rock-salt TlCl [Fm-3m] by GGA-PBEsol => directional harmonic mean hole mass ⟨1/mh*⟩⁻¹ 0.406 m0 [measured: TlCl (CsCl structure, Pm-3m): hole mass 0.58 m_e (along parallel, polaron mass, X point)]
Ge4SSe2Te [Cm, #8] by GLLB-SC => directional harmonic mean hole mass ⟨1/mh*⟩⁻¹ 0.476 m0
21R-SiC, +1.2% biaxial strain parallel to (0001) by GFN1-xTB (tight binding) => directional harmonic mean hole mass ⟨1/mh*⟩⁻¹ 0.744 m0 [measured: unstrained SiC (6H, P63mc): hole mass 1 m_e]
Ba2InNbO6 [P4/mmm, #123] by revPBE => directional harmonic mean hole mass ⟨1/mh*⟩⁻¹ 0.661 m0